First-principles data

With GAM, we obtain for Sr2NiCuP2 (space group Amm2) a volume of 20.7 Å³ per atom.

Calculations on Na3LiO2 (space group P-4m2) with SevenNet-l3i5+D3(BJ) (machine-learned potential) (remark: without LO-TO splitting) yield a highest phonon wavenumber at q = 0 (without LO–TO splitting) of 406 cm-1.

Calculations on K2Mg2PAs (space group P4mm) with PBEsol yield a volume of 25.5 Å³ per atom.

Calculations on ScZrAg4Ga2 (space group P-6m2) with r2SCAN yield a volume of 18.8 Å³ per atom.

With HSE06, we obtain for SrIrCuZn (space group R3m) (-1.5% uniaxial strain along [1-100], other dimensions held) a lowest optical-branch frequency at the BZ center (negative for an imaginary mode) of 67.25 cm-1.

With SevenNet-l3i5 (machine-learned potential), we obtain for GdScO3 (space group Pnma) (+2% uniaxial strain along [100]) an E_strain of 3.332 meV per atom and a σ (uniaxial, tension positive) of 4.187 GPa.

With HSE06, we obtain for Al3In2As5 (space group Imm2) (remark: without LO-TO splitting) a highest phonon wavenumber at q = 0 (without LO–TO splitting) of 358 cm-1.

Calculations on zinc-blende SiGe (space group F-43m) with r2SCAN yield a unit-cell edge length a of 5.545 Å, a crystal density of 3.923 g/cm3, an average nearest-neighbor distance of 2.401 Å and a mean bond length at the Si site for 4-fold coordination of 2.401 Å.